* TiZrBa2N4 (P4mm): PET-MAD-S 1.6 (machine-learned potential) bulk modulus 104 GPa